First-principles data

According to r2SCAN-D4//PBE0-D3(BJ), the gas-phase reaction AuMe3(PMe3) + NH3 → AuMe2(NH2)(PMe3) + CH4 (remark: not checked against measurements; the barrier from the reactants' complex may be much higher) has an enthalpy of activation, ΔH‡, at T = 298 K for a single step, with separated reactants as the zero of enthalpy of 163.0 kJ/mol.
According to r2SCAN-D4//ωB97X-D3(BJ), the gas-phase ligand exchange Ru(Me-amd)2(CO)2 + Si2H6 → RuH(Me-amd)(CO)2 + CH3NC(CH3)N(CH3)SiH2SiH3 (Me-amd: N,N'-dimethylacetamidinate) (remark: not checked against measurements) has a H(TS) − ΣH(isolated starting reactants) at 298 K for step 2 of 2 on the singlet path of 69.1 kJ/mol.